{"formula": "ScMgZr2", "sg": "P4/mmm", "xc": "r²SCAN", "Sc 3d partial density of states at the Fermi level per eV per Sc atom": 0.77, "Zr 4d partial density of states at the Fermi level per eV per Zr atom": 1.67}
{"formula": "CaNiCu2", "sg": "R3m", "xc": "r²SCAN", "Ca 3d partial density of states at the Fermi level per eV per Ca atom": 0.25, "Ni 3d partial density of states at the Fermi level per eV per Ni atom": 0.57, "Cu 3d partial density of states at the Fermi level per eV per Cu atom": 0.11}
{"formula": "NbVMo2", "sg": "Pmma", "xc": "r²SCAN", "Nb 4d partial density of states at the Fermi level per eV per Nb atom": 0.38, "V 3d partial density of states at the Fermi level per eV per V atom": 0.63, "Mo 4d partial density of states at the Fermi level per eV per Mo atom": 0.51}
{"formula": "Nb2MoFe", "sg": "P4/mmm", "xc": "r²SCAN", "Nb 4d partial density of states at the Fermi level per eV per Nb atom": 0.66, "Mo 4d partial density of states at the Fermi level per eV per Mo atom": 0.51, "Fe 3d partial density of states at the Fermi level per eV per Fe atom": 0.71}